DFT results

AuScCl4 [No. 12]; PBE+D3(BJ); cell volume per atom: 26.0 Å3/atom
Mn2FePdNi12 [No. 47]; PET-OMat-S (machine-learned potential) (remark: without LO-TO splitting); highest-frequency Γ mode without LO–TO splitting: 281 cm-1
CoMg2 [No. 164], on the lattice of CoAl2; DFT-PBE; theoretical E_g: 0.00 eV
LaMnZn2 [No. 123]; DFT-PBEsol; mass per unit volume: 7.336 g cm⁻³; average distance from each atom to its closest neighbor: 2.765 angstrom; lattice parameter a: 3.205 angstrom; c-axis lattice parameter: 7.153 angstrom; average nearest-neighbor distance at the 13-coordinate Zn site: 2.980 angstrom
SnSi4C5 [P3m1], -2.4% biaxial strain in the (0001) plane; GFN1-xTB (tight binding); wavenumber of the lowest-lying optical phonon at the Brillouin zone centre (negative if imaginary): 88.78 cm-1
GeSi5N8 [No. 6], +2.4% biaxial strain in the (010) plane; LAK (remark: doubtful); hole effective mass m_h* harmonically averaged over directions: 6.293 m0
SnSiO4 [P21], +3.6% uniaxial strain along [100], other dimensions held; DFT-PBEsol; electron effective mass m*: 0.54 m0
Ga2TeSe [P-3m1]; PET-OMAD-S+D3(BJ) (machine-learned potential); B_0: 37 GPa
Ba2LaNbO6 [No. 12], -1.5% biaxial strain in the (010) plane; DFT-PBEsol (remark: doubtful); hole effective mass m_h* harmonically averaged over directions: 1.339 m0
Sn6O [P-31c]; r2SCAN+rVV10; cell volume per atom: 23.2 Å3/atom
CdCoO2 [No. 166], +3.6% biaxial strain in the (0001) plane; LDA (VWN); Fermi velocity averaged over the Fermi surface: 0.559 10⁵ m/s; degree of spin polarisation around E_F: -98.30 %; maximum local spin moment: 2.533 μ_B
BiGaSe2Te [No. 160]; r2SCAN+D4; theoretical direct gap E_g,dir: 0.825 eV